Relaxed structures from a DFT study of Se on As's site at the As core of the 90° Shockley partial in GaAs (F-43m)

They can include metastable forms and reference structures, such as a clean host or a free molecule. Learned potentials proposed many of the starting structures, and made any amorphous part.

The defect in the dipole's cell (As287Ga288Se, charge +1), relaxed in r2SCAN:
576
Lattice="19.6274 -19.6999 0.0151 21.968 19.6999 -0.0305 0 0 16.0337" pbc="T T T"
As 20.435 -16.827 0.022
Ga 22.722 -15.994 0.019
As 15.679 -13.536 0.023
As 22.618 -13.542 0.011
Ga 17.996 -12.711 0.02
As 10.982 -10.267 0.027
As 17.966 -10.25 0.012
Ga 13.312 -9.425 0.005
Ga 20.283 -9.433 0.007
As 20.317 -6.974 0.003
Ga 29.457 -6.257 0.005
Ga 8.6 -6.133 0.021
Ga 15.698 -6.145 0.003
As 8.51 -3.669 0.024
As 15.822 -3.685 -0.002
As 36.193 -3.73 0.041
Ga 3.817 -2.876 0.02
Ga 18.182 -2.869 -0.001
As 18.519 -0.422 -0.004
As 38.158 -0.427 0.012
Ga 1.123 0.419 0.025
As 35.445 2.822 0.022
As 21.142 2.875 -0.012
As 14.355 3.005 -0.007
Ga 37.75 3.703 0.009
Ga 16.643 3.763 -0.008
As 30.613 6.074 0.018
As 16.709 6.197 -0.001
As 23.585 6.161 -0.009
Ga 32.947 6.939 0.01
Ga 19.005 7.004 -0.009
Ga 25.919 6.966 -0.006
As 25.951 9.429 -0.004
As 19.022 9.451 -0.001
Ga 14.425 10.233 0.017
Ga 28.279 10.244 0.009
Ga 21.322 10.27 -0.008
As 21.281 12.724 -0.006
As 28.251 12.714 -0.003
Ga 16.667 13.524 0.009
Ga 23.586 13.54 -0.009
As 23.479 15.997 -0.012
Ga 18.831 16.82 0.001
Ga 31.761 -3.078 0.111
Se 31.549 -0.649 0.133
As 3.475 -0.42 0.071
Ga 7.899 0.422 0.075
Ga 35.795 0.354 0.129
Ga 30.599 3.579 0.056
As 14.391 12.673 0.052
Ga 13.895 0.623 0.245
Ga 11.626 0.62 1.331
As 12.233 -3.578 1.865
Ga 24.323 0.422 1.92
As 10.968 2.938 1.904
Ga 8.704 7.02 1.948
As 16.986 -16.821 2.031
Ga 19.283 -15.986 2.027
As 19.17 -13.533 2.02
As 26.046 -13.501 1.991
Ga 14.474 -12.748 2.029
Ga 21.471 -12.712 2.013
As 14.467 -10.264 2.016
As 21.434 -10.259 2.009
As 28.309 -10.251 1.985
Ga 30.62 -9.492 1.996
Ga 9.818 -9.407 2.033
Ga 16.799 -9.435 2.019
Ga 23.734 -9.434 2.006
As 30.607 -7.068 1.993
As 16.836 -6.965 2.02
As 23.756 -6.983 2.002
As 9.828 -6.912 2.021
Ga 19.172 -6.152 2.01
Ga 26.06 -6.179 1.993
Ga 12.174 -6.067 1.951
As 5.027 -3.68 2.032
As 19.298 -3.691 2.013
As 26.146 -3.725 1.987
Ga 21.636 -2.858 1.994
Ga 28.45 -2.938 1.991
Ga 14.67 -2.822 1.982
Ga 35.108 -2.798 2.047
As 28.751 -0.482 1.965
As 21.961 -0.409 1.976
Ga 17.481 0.432 2.017
Ga 39.296 0.423 1.994
As 4.24 2.873 2.008
As 17.714 2.883 1.997
As 24.639 2.868 1.976
Ga 34.209 3.559 2.037
Ga 20.023 3.71 1.993
Ga 27.021 3.652 1.982
Ga 6.491 3.763 1.967
Ga 13.215 3.83 1.973
As 27.094 6.125 1.991
As 34.109 6.063 2.01
As 13.27 6.246 1.999
As 20.128 6.164 1.995
Ga 29.447 6.917 2.028
Ga 15.576 7.002 2.003
Ga 22.44 6.99 1.994
As 15.578 9.438 2.013
As 22.473 9.448 1.997
As 29.467 9.411 2.011
Ga 17.869 10.261 2.002
Ga 24.79 10.266 1.998
As 17.827 12.708 2.004
As 24.763 12.728 1.998
Ga 20.116 13.535 1.999
Ga 27.081 13.555 2.003
As 20.006 15.985 1.994
Ga 22.289 16.813 1.99
As 21.993 19.272 1.992
Ga 32.874 -6.205 2.074
As 32.865 -3.76 2.149
Ga 7.346 -2.812 2.067
As 15.178 -0.402 2.061
As 34.545 -0.436 2.06
Ga 4.643 0.429 2.068
As 31.755 2.729 2.09
As 7.032 -0.355 2.206
Ga 31.074 0.36 2.355
As 11.756 -0.368 3.666
Ga 11.17 -2.768 3.921
Ga 27.622 0.389 3.907
Ga 35.883 0.376 3.878
Ga 9.86 3.814 3.936
As 9.848 6.241 3.946
As 20.441 -16.823 4.032
Ga 22.727 -15.988 4.026
As 15.69 -13.535 4.027
As 22.618 -13.54 4.018
Ga 18.004 -12.711 4.023
Ga 24.906 -12.716 4.009
As 10.981 -10.273 4.031
As 17.972 -10.253 4.018
As 24.864 -10.273 4.006
Ga 27.159 -9.474 3.993
Ga 13.303 -9.398 4.012
Ga 20.288 -9.436 4.013
As 20.321 -6.979 4.01
As 27.155 -7.043 3.996
As 13.321 -6.906 3.989
Ga 29.464 -6.329 3.996
Ga 22.633 -6.152 4.004
Ga 15.676 -6.115 4.021
Ga 8.672 -6.025 4.03
As 29.461 -3.918 3.975
As 22.747 -3.698 3.998
As 36.235 -3.736 4.016
As 15.77 -3.645 4.029
As 8.694 -3.511 4.035
Ga 3.791 -2.888 4.027
Ga 25.062 -2.88 3.989
Ga 18.151 -2.85 4.012
As 3.463 -0.43 4.028
As 25.321 -0.427 3.971
As 38.226 -0.422 4.008
Ga 1.137 0.425 4.014
Ga 20.854 0.429 4.005
As 28.153 2.81 4.01
As 35.465 2.831 4.03
As 14.291 2.886 3.96
As 21.15 2.878 3.993
As 7.576 2.993 3.993
Ga 16.588 3.703 3.997
Ga 23.489 3.704 3.982
Ga 37.766 3.708 4.003
As 16.683 6.155 4.004
As 23.597 6.165 3.991
Ga 32.946 6.93 4.013
Ga 12.141 7.03 4
Ga 18.985 6.977 3.999
Ga 25.931 6.98 3.99
As 19.01 9.428 4.001
As 12.131 9.454 4.001
As 25.971 9.451 3.996
Ga 14.434 10.237 4.015
Ga 21.311 10.257 4.002
Ga 28.304 10.283 4.005
As 14.411 12.67 4.034
As 21.273 12.711 4.002
As 28.307 12.771 4
Ga 16.686 13.522 4.01
Ga 23.576 13.529 4.001
As 23.461 15.985 3.997
Ga 18.866 16.821 4.005
As 18.498 -0.403 4.059
Ga 14.058 0.422 4.055
Ga 30.595 3.559 4.092
As 30.608 6.06 4.053
Ga 31.676 -3.036 4.176
Ga 8.056 0.609 4.269
As 31.202 -0.642 4.707
Ga 10.323 0.612 5.353
As 28.885 -0.62 5.735
As 34.875 -0.452 5.937
As 10.947 2.931 5.916
As 16.98 -16.82 6.044
Ga 19.281 -15.988 6.039
As 19.167 -13.534 6.031
As 26.046 -13.499 6.026
Ga 14.512 -12.704 6.027
Ga 21.47 -12.716 6.026
As 21.432 -10.261 6.02
As 28.311 -10.252 5.998
As 14.485 -10.235 6.014
Ga 30.613 -9.472 6.021
Ga 9.818 -9.409 6.032
Ga 16.813 -9.424 6.02
Ga 23.733 -9.437 6.009
As 16.848 -6.963 6.013
As 23.754 -6.989 6.008
As 30.609 -7.045 6.021
As 9.827 -6.914 6.032
Ga 19.18 -6.15 6.012
Ga 26.061 -6.197 6.001
Ga 12.171 -6.065 6.012
As 26.132 -3.751 5.996
As 5.005 -3.706 6.023
As 19.302 -3.693 6.006
As 12.224 -3.572 6.007
Ga 28.437 -3.018 5.96
Ga 21.638 -2.862 6.002
Ga 35.102 -2.915 6.014
Ga 7.316 -2.834 6.021
As 21.952 -0.413 6.006
Ga 24.272 0.441 5.983
Ga 39.331 0.431 5.999
As 4.235 2.885 6.018
As 17.696 2.875 6.005
As 24.617 2.883 5.994
Ga 13.238 3.733 5.971
Ga 20.017 3.699 5.996
Ga 26.982 3.695 5.98
Ga 34.267 3.682 6.034
Ga 6.5 3.764 6.023
As 34.162 6.146 6.018
As 13.26 6.176 5.988
As 20.123 6.157 6.002
As 27.079 6.155 6.001
Ga 29.43 6.949 6.027
Ga 8.709 7.013 5.966
Ga 15.556 6.984 6.005
Ga 22.439 6.98 5.997
As 15.571 9.425 6.016
As 22.47 9.438 6.003
As 29.46 9.432 6.014
Ga 17.869 10.241 6.005
Ga 24.788 10.252 6.002
As 17.836 12.685 6.003
As 24.755 12.714 6.003
Ga 20.121 13.53 6.009
Ga 27.072 13.534 6
As 20.02 15.983 6.008
Ga 22.301 16.82 6.009
As 22.038 19.283 6.011
Ga 32.905 -6.267 6.066
As 32.882 -3.837 6.117
Ga 14.634 -2.791 6.056
As 6.783 -0.413 6.104
Ga 4.489 0.432 6.053
Ga 17.326 0.432 6.062
As 31.934 2.808 6.12
As 14.929 -0.338 6.193
Ga 32.625 0.43 6.39
As 10.19 -0.398 7.675
Ga 27.874 0.417 7.844
Ga 10.825 -2.795 7.923
As 25.48 -0.418 7.912
Ga 35.944 0.379 7.936
Ga 9.873 3.781 7.933
As 20.444 -16.823 8.045
Ga 22.73 -15.988 8.04
As 15.683 -13.532 8.038
As 22.626 -13.534 8.029
Ga 18.001 -12.708 8.036
Ga 24.906 -12.673 8.019
As 10.981 -10.261 8.041
As 17.968 -10.248 8.029
As 24.879 -10.232 8.015
Ga 13.312 -9.423 8.021
Ga 20.286 -9.431 8.023
Ga 27.182 -9.432 8.001
As 20.319 -6.972 8.02
As 27.201 -6.987 8.006
As 13.35 -6.946 7.997
Ga 29.508 -6.199 8.018
Ga 8.599 -6.132 8.037
Ga 15.697 -6.144 8.02
Ga 22.636 -6.149 8.012
As 36.232 -3.783 8.009
As 8.508 -3.668 8.041
As 15.819 -3.684 8.015
As 22.755 -3.689 8.006
As 29.566 -3.745 8.003
Ga 3.821 -2.879 8.043
Ga 18.178 -2.867 8.016
Ga 25.077 -2.861 7.99
As 18.513 -0.42 8.015
As 38.252 -0.434 8.007
Ga 20.838 0.433 7.996
As 35.458 2.82 8.036
As 7.627 2.889 8.006
As 21.139 2.879 8.005
As 28.187 2.853 7.958
As 14.355 3.004 8.008
Ga 23.476 3.711 7.998
Ga 37.765 3.71 8.024
Ga 16.643 3.765 8.006
As 30.606 6.096 8.03
As 9.841 6.211 7.964
As 16.708 6.2 8.011
As 23.583 6.166 8.007
Ga 32.944 6.948 8.017
Ga 12.14 6.989 7.99
Ga 19.005 7.004 8.008
Ga 25.917 6.971 8.009
As 12.135 9.416 7.995
As 19.021 9.45 8.014
As 25.949 9.433 8.013
Ga 14.432 10.216 8.027
Ga 28.278 10.246 8.021
Ga 21.323 10.266 8.01
As 21.283 12.72 8.014
As 28.25 12.715 8.013
Ga 16.691 13.478 8.007
Ga 23.588 13.537 8.012
As 23.483 15.994 8.013
Ga 18.858 16.801 8.012
As 3.491 -0.421 8.102
Ga 1.149 0.424 8.067
Ga 7.898 0.421 8.093
Ga 30.6 3.61 8.062
As 14.406 12.651 8.059
Ga 31.881 -3.014 8.177
Ga 13.895 0.622 8.263
As 32.451 -0.628 8.676
Ga 11.627 0.619 9.345
As 34.708 -0.608 9.807
As 12.233 -3.576 9.882
As 28.75 -0.474 9.902
Ga 24.319 0.428 9.934
As 10.969 2.937 9.919
As 16.99 -16.818 10.049
Ga 19.291 -15.983 10.048
As 19.171 -13.531 10.037
As 26.045 -13.503 10.009
Ga 14.471 -12.75 10.041
Ga 21.473 -12.71 10.03
As 14.465 -10.265 10.032
As 21.437 -10.256 10.024
As 28.305 -10.257 10.002
Ga 30.615 -9.506 10.008
Ga 9.818 -9.404 10.048
Ga 16.797 -9.436 10.035
Ga 23.738 -9.43 10.021
As 30.603 -7.083 10.008
As 16.835 -6.966 10.037
As 23.763 -6.979 10.015
As 9.828 -6.909 10.037
Ga 19.171 -6.152 10.026
Ga 26.068 -6.172 10.005
Ga 12.174 -6.065 9.968
As 19.296 -3.69 10.028
As 26.156 -3.717 9.995
Ga 35.109 -3.025 10.028
Ga 21.634 -2.856 10.008
Ga 28.463 -2.934 9.996
Ga 14.669 -2.82 10
As 21.959 -0.407 9.99
Ga 17.48 0.435 10.037
Ga 39.286 0.43 10.026
As 4.242 2.872 10.029
As 17.713 2.886 10.014
As 24.636 2.873 9.99
Ga 34.161 3.562 10.027
Ga 20.023 3.713 10.013
Ga 27.015 3.662 9.995
Ga 6.492 3.762 9.985
Ga 13.215 3.828 9.989
As 27.091 6.132 10.006
As 34.103 6.066 10.017
As 13.271 6.243 10.015
As 20.126 6.167 10.015
Ga 29.441 6.932 10.042
Ga 8.702 7.015 9.964
Ga 15.577 6.996 10.019
Ga 22.439 6.99 10.014
As 15.58 9.429 10.031
As 22.472 9.447 10.018
As 29.465 9.421 10.026
Ga 17.872 10.253 10.023
Ga 24.79 10.264 10.018
As 17.829 12.699 10.027
As 24.763 12.726 10.02
Ga 20.118 13.527 10.02
Ga 27.082 13.552 10.022
As 20.007 15.98 10.019
Ga 22.289 16.812 10.014
As 21.984 19.272 10.023
Ga 32.891 -6.308 10.105
As 5.029 -3.682 10.055
Ga 7.347 -2.814 10.087
As 15.178 -0.401 10.08
Ga 4.648 0.428 10.097
As 31.705 2.768 10.114
As 32.86 -3.884 10.198
As 7.036 -0.356 10.227
Ga 31.003 0.392 10.34
As 11.754 -0.367 11.683
Ga 11.171 -2.768 11.939
Ga 27.644 0.389 11.89
Ga 22.727 -15.989 12.045
As 15.675 -13.546 12.042
As 22.615 -13.542 12.036
Ga 17.995 -12.72 12.039
Ga 24.904 -12.718 12.027
As 10.982 -10.271 12.046
As 17.967 -10.26 12.034
As 24.86 -10.275 12.023
Ga 27.155 -9.478 12.01
Ga 13.303 -9.397 12.028
Ga 20.284 -9.44 12.029
As 20.319 -6.982 12.024
As 27.149 -7.047 12.01
As 13.322 -6.905 12.006
Ga 29.459 -6.339 12.009
Ga 22.632 -6.153 12.016
Ga 15.676 -6.115 12.038
Ga 8.673 -6.027 12.049
As 29.448 -3.927 11.984
As 22.747 -3.698 12.009
As 15.771 -3.645 12.047
Ga 3.789 -2.889 12.047
Ga 25.062 -2.876 11.996
Ga 18.153 -2.849 12.029
As 25.335 -0.424 11.973
As 38.086 -0.43 11.969
Ga 1.12 0.421 12.045
Ga 20.86 0.428 12.024
Ga 35.699 0.407 11.979
As 28.15 2.816 12.019
As 14.291 2.887 11.978
As 21.152 2.878 12.011
As 35.419 2.853 12.025
As 7.578 2.991 12.01
Ga 16.588 3.704 12.016
Ga 23.491 3.702 12.002
Ga 37.755 3.695 12.013
Ga 9.861 3.811 11.952
As 9.847 6.236 11.961
As 16.682 6.155 12.025
As 23.598 6.164 12.011
Ga 32.943 6.934 12.028
Ga 12.139 7.023 12.016
Ga 18.984 6.979 12.021
Ga 25.932 6.977 12.012
As 12.128 9.445 12.017
As 19.007 9.432 12.027
As 25.972 9.448 12.016
Ga 14.438 10.203 12.044
Ga 21.31 10.257 12.023
Ga 28.304 10.282 12.026
As 21.269 12.712 12.027
As 28.308 12.77 12.02
Ga 16.683 13.499 12.04
Ga 23.574 13.529 12.021
As 23.458 15.985 12.021
Ga 18.845 16.816 12.017
As 20.44 -16.825 12.052
As 36.222 -3.752 12.066
As 8.696 -3.513 12.053
As 3.452 -0.431 12.052
As 18.503 -0.402 12.076
Ga 14.057 0.423 12.073
Ga 30.573 3.603 12.114
As 30.598 6.089 12.073
As 14.417 12.629 12.077
Ga 31.664 -3.052 12.176
Ga 8.059 0.607 12.287
As 31.134 -0.649 12.592
Ga 10.326 0.612 13.375
As 28.862 -0.63 13.735
As 10.948 2.933 13.934
As 19.156 -13.542 14.048
As 26.043 -13.503 14.042
Ga 14.508 -12.708 14.047
Ga 21.462 -12.723 14.041
As 21.425 -10.267 14.036
As 28.304 -10.26 14.014
As 14.483 -10.238 14.03
Ga 30.608 -9.482 14.035
Ga 16.812 -9.426 14.036
Ga 23.725 -9.444 14.024
As 30.591 -7.058 14.039
As 16.848 -6.964 14.029
As 23.744 -6.995 14.022
Ga 19.181 -6.151 14.027
Ga 26.049 -6.203 14.014
Ga 12.172 -6.066 14.03
As 26.113 -3.756 14.006
As 5.006 -3.707 14.04
As 19.305 -3.694 14.022
As 12.225 -3.572 14.024
Ga 28.418 -3.035 13.972
Ga 21.643 -2.863 14.018
Ga 7.317 -2.836 14.038
As 21.968 -0.415 14.022
Ga 24.296 0.433 14.003
Ga 39.21 0.416 14.013
As 4.236 2.883 14.035
As 17.697 2.874 14.023
As 24.621 2.877 14.014
Ga 13.238 3.734 13.989
Ga 20.018 3.698 14.015
Ga 26.986 3.682 14.004
Ga 6.5 3.761 14.04
As 27.082 6.146 14.022
As 34.157 6.146 14.034
As 13.259 6.177 14.007
As 20.124 6.156 14.021
Ga 8.707 7.007 13.981
Ga 15.557 6.979 14.03
Ga 22.44 6.978 14.016
As 15.572 9.419 14.049
As 22.471 9.437 14.022
As 29.46 9.433 14.038
Ga 17.864 10.25 14.032
Ga 24.789 10.25 14.021
As 17.823 12.7 14.045
As 24.756 12.712 14.021
Ga 20.11 13.54 14.028
Ga 27.073 13.533 14.018
As 19.998 15.996 14.03
Ga 22.283 16.825 14.023
As 21.959 19.283 14.013
As 16.958 -16.825 14.056
Ga 19.268 -15.997 14.052
Ga 9.819 -9.412 14.052
As 9.829 -6.916 14.05
Ga 32.886 -6.281 14.084
As 32.849 -3.849 14.123
Ga 35.065 -2.921 14.062
Ga 14.635 -2.791 14.074
As 34.797 -0.46 14.053
As 6.785 -0.415 14.121
Ga 4.49 0.431 14.067
Ga 17.328 0.432 14.08
As 31.913 2.815 14.116
Ga 34.242 3.683 14.067
Ga 29.429 6.951 14.058
As 14.93 -0.338 14.21
Ga 32.534 0.422 14.239
As 10.191 -0.399 15.694
Ga 10.826 -2.797 15.94
As 25.496 -0.426 15.942
Ga 27.913 0.385 15.894
Ga 24.897 -12.686 16.035
As 24.862 -10.249 16.031
Ga 27.163 -9.458 16.018
As 27.16 -7.023 16.022
As 13.351 -6.948 16.013
Ga 22.634 -6.152 16.03
As 29.478 -3.829 16.019
As 22.754 -3.692 16.025
Ga 25.075 -2.864 16.012
Ga 20.847 0.428 16.011
As 28.192 2.831 15.983
As 7.628 2.89 16.023
Ga 23.479 3.706 16.017
Ga 9.874 3.783 15.951
As 9.841 6.213 15.981
Ga 12.14 6.993 16.008
As 12.132 9.421 16.013
